First-principles data

According to r²SCAN+rVV10, CuBrCl4 (C2/c) has a layer exfoliation energy of 8.6 meV/Å², an exfoliation energy E_exf of 30 meV atom⁻¹, an exfoliation energy relative to a lower-energy bulk stacking of 13.4 meV/Å², a monolayer E_vac − E_VBM of 7.38 eV and an electron affinity of the monolayer of 6.92 eV.
At the r²SCAN+rVV10 level, GePSe (Pnna) shows a layer exfoliation energy of 17.0 meV/Å², an exfoliation energy E_exf of 70 meV atom⁻¹, a monolayer E_vac − E_VBM of 5.96 eV and an electron affinity of the monolayer of 3.89 eV.
According to r²SCAN+rVV10, SnHPO3 (Cc) has a layer exfoliation energy of 21.5 meV/Å², an exfoliation energy E_exf of 50 meV atom⁻¹ and a monolayer E_vac − E_VBM of 6.39 eV.
According to r²SCAN+rVV10, Sr(ClO4)2·4H2O (P-1) has a layer exfoliation energy of 23.0 meV/Å², an exfoliation energy E_exf of 25 meV atom⁻¹, an exfoliation energy of the unrelaxed monolayer of 31.2 meV/Å², a monolayer E_vac − E_VBM of 8.10 eV and an electron affinity of the monolayer of 1.61 eV.
According to r²SCAN+rVV10, Ta2CuS6 (C2/m) has a layer exfoliation energy of 21.3 meV/Å², an exfoliation energy E_exf of 70 meV atom⁻¹, a monolayer density of states at the Fermi level of 0.46 per eV per atom, a monolayer WF of 5.72 eV and a monolayer thickness excluding van der Waals radii of 3.63 angstrom.
According to r²SCAN+rVV10, Ni2Se (Cmcm) has a layer exfoliation energy of 29.5 meV/Å², an exfoliation energy E_exf of 62 meV atom⁻¹, a monolayer density of states at the Fermi level of 0.66 per eV per atom, a monolayer WF of 4.87 eV and a monolayer total magnetic moment of 0.94 μB per formula unit.
According to r²SCAN+rVV10, WO8P2 (C2/m) has a layer exfoliation energy of 17.7 meV/Å², an exfoliation energy E_exf of 29 meV atom⁻¹, a monolayer E_vac − E_VBM of 8.50 eV and an electron affinity of the monolayer of 5.90 eV.
According to r²SCAN+rVV10, Sb4O6I (C2/m) has a layer exfoliation energy of 29.7 meV/Å², an exfoliation energy E_exf of 66 meV atom⁻¹, a monolayer WF of 5.49 eV, a monolayer thickness excluding van der Waals radii of 6.25 angstrom and a stacking period per layer in the parent crystal of 8.25 angstrom.
According to r²SCAN+rVV10, C7H6NNaO3S2 (P212121) has a layer exfoliation energy of 12.5 meV/Å², an exfoliation energy E_exf of 11 meV atom⁻¹, a monolayer E_vac − E_VBM of 5.18 eV and an electron affinity of the monolayer of 2.48 eV.
At the r²SCAN+rVV10 level, C14H14Br2N4Pb (P2/c) shows a layer exfoliation energy of 12.8 meV/Å², an exfoliation energy E_exf of 25 meV atom⁻¹ and a monolayer E_vac − E_VBM of 4.93 eV.
According to r²SCAN+rVV10, Pd2GeO6 (C2/m) has a layer exfoliation energy of 23.8 meV/Å², an exfoliation energy E_exf of 61 meV atom⁻¹, a monolayer E_vac − E_VBM of 8.31 eV and an electron affinity of the monolayer of 6.38 eV.
At the r²SCAN+U+rVV10 level, Mn5O9F (P1) shows a layer exfoliation energy of 21.4 meV/Å², an exfoliation energy E_exf of 52 meV atom⁻¹, an electrostatic potential step across the monolayer of 0.13 eV and a monolayer total magnetic moment of 16 μB per formula unit.
According to r²SCAN+rVV10, PtS2 (P-3m1) has a layer exfoliation energy of 21.6 meV/Å², an exfoliation energy E_exf of 79 meV atom⁻¹ and a monolayer E_vac − E_VBM of 6.68 eV.
According to r²SCAN+rVV10, Nb3TaSe8 (R-3m) has a layer exfoliation energy of 22.4 meV/Å², an exfoliation energy E_exf of 79 meV atom⁻¹, an exfoliation energy relative to a lower-energy bulk stacking of 24.7 meV/Å², a monolayer density of states at the Fermi level of 0.53 per eV per atom and a monolayer WF of 5.04 eV.
According to r²SCAN+rVV10, WSe2 (P-6m2) has a layer exfoliation energy of 21.5 meV/Å², an exfoliation energy E_exf of 68 meV atom⁻¹, an exfoliation energy relative to a lower-energy bulk stacking of 22.8 meV/Å² and a monolayer E_vac − E_VBM of 5.35 eV.
According to r²SCAN+rVV10, PuPS4 (P-1) has a layer exfoliation energy of 14.7 meV/Å², an exfoliation energy E_exf of 52 meV atom⁻¹, a monolayer E_vac − E_VBM of 5.85 eV and an electron affinity of the monolayer of 5.10 eV.
At the r²SCAN+rVV10 level, TiPdTe4 (P2/m) shows a layer exfoliation energy of 22.4 meV/Å², an exfoliation energy E_exf of 99 meV atom⁻¹, a monolayer density of states at the Fermi level of 0.59 per eV per atom, a monolayer WF of 4.90 eV and a monolayer thickness excluding van der Waals radii of 3.36 angstrom.
At the r²SCAN+rVV10 level, CeP2O6F2 (P-3m1) shows a layer exfoliation energy of 17.3 meV/Å², an exfoliation energy E_exf of 45 meV atom⁻¹, a monolayer E_vac − E_VBM of 8.31 eV, an electron affinity of the monolayer of 6.61 eV and a monolayer thickness excluding van der Waals radii of 6.42 angstrom.
According to r²SCAN+U+rVV10, MnCuO2F2 (Cmmm) has a layer exfoliation energy of 28.8 meV/Å², an exfoliation energy E_exf of 85 meV atom⁻¹, a monolayer density of states at the Fermi level of 0.20 per eV per atom and a VB–CB overlap (monolayer) of 0.66 eV.
According to r²SCAN+rVV10, AlBiSe (P21/m) has a layer exfoliation energy of 15.1 meV/Å², an exfoliation energy E_exf of 75 meV atom⁻¹ and an exfoliation energy relative to a lower-energy bulk stacking of 17.0 meV/Å².
At the r²SCAN+rVV10 level, SiSb2 (Pbam) shows a layer exfoliation energy of 21.7 meV/Å², an exfoliation energy E_exf of 80 meV atom⁻¹ and a monolayer E_vac − E_VBM of 5.01 eV.
At the r²SCAN+rVV10 level, BaAg2(CO3)2 (P-3) shows a layer exfoliation energy of 22.0 meV/Å², an exfoliation energy E_exf of 54 meV atom⁻¹, an exfoliation energy relative to a lower-energy bulk stacking of 31.7 meV/Å² and a monolayer E_vac − E_VBM of 5.97 eV.
At the r²SCAN+rVV10 level, CoTe2 (P-3m1) shows a layer exfoliation energy of 39.1 meV/Å², an exfoliation energy E_exf of 159 meV atom⁻¹, a monolayer density of states at the Fermi level of 0.48 per eV per atom, a monolayer WF of 5.21 eV and a monolayer thickness excluding van der Waals radii of 2.96 angstrom.
At the r²SCAN+U+rVV10 level, Cr3TeBr7 (P3m1) shows a layer exfoliation energy of 14.2 meV/Å², an exfoliation energy E_exf of 61 meV atom⁻¹ and an electrostatic potential step across the monolayer of 0.09 eV.
According to r²SCAN+rVV10, CoSrB (P4/nmm) has a layer exfoliation energy of 71.1 meV/Å², an exfoliation energy E_exf of 155 meV atom⁻¹, a monolayer density of states at the Fermi level of 0.51 per eV per atom, a monolayer WF of 3.40 eV and a monolayer thickness excluding van der Waals radii of 4.97 angstrom.
According to r²SCAN+rVV10, SbP (C2/m) has a layer exfoliation energy of 25.0 meV/Å², an exfoliation energy E_exf of 118 meV atom⁻¹, a monolayer density of states at the Fermi level of 0.12 per eV per atom, a monolayer WF of 4.60 eV and a monolayer thickness excluding van der Waals radii of 2.70 angstrom.
According to r²SCAN+rVV10, TaHf2Se6 (C2/m) has a layer exfoliation energy of 18.8 meV/Å², an exfoliation energy E_exf of 72 meV atom⁻¹, an exfoliation energy relative to a lower-energy bulk stacking of 20.8 meV/Å², a monolayer density of states at the Fermi level of 0.30 per eV per atom and a monolayer WF of 5.01 eV.
At the r²SCAN+rVV10 level, VNi2TeSe2 (P21/m) shows a layer exfoliation energy of 22.8 meV/Å², an exfoliation energy E_exf of 68 meV atom⁻¹, an exfoliation energy relative to a lower-energy bulk stacking of 24.0 meV/Å², a monolayer density of states at the Fermi level of 0.30 per eV per atom and a monolayer WF of 5.02 eV.
At the r²SCAN+U+rVV10 level, TiBr2F (Immm) shows a layer exfoliation energy of 13.3 meV/Å², an exfoliation energy E_exf of 48 meV atom⁻¹, a monolayer E_vac − E_VBM of 6.61 eV and an electron affinity of the monolayer of 4.90 eV.
According to r²SCAN+rVV10, Cd2PbBr6 (C2/m) has a layer exfoliation energy of 11.5 meV/Å², an exfoliation energy E_exf of 56 meV atom⁻¹ and an exfoliation energy relative to a lower-energy bulk stacking of 11.9 meV/Å².
According to r²SCAN+rVV10, AlSiS3 (P-31m) has a layer exfoliation energy of 15.6 meV/Å², an exfoliation energy E_exf of 48 meV atom⁻¹, an exfoliation energy relative to a lower-energy bulk stacking of 18.1 meV/Å² and a monolayer E_vac − E_VBM of 6.38 eV.
At the r²SCAN+rVV10 level, BiYTe3 (R3m) shows a layer exfoliation energy of 22.1 meV/Å², an exfoliation energy E_exf of 73 meV atom⁻¹, an electrostatic potential step across the monolayer of 1.20 eV, a monolayer thickness excluding van der Waals radii of 7.33 angstrom and a relaxation strain of the exfoliated layer of 0.2 %.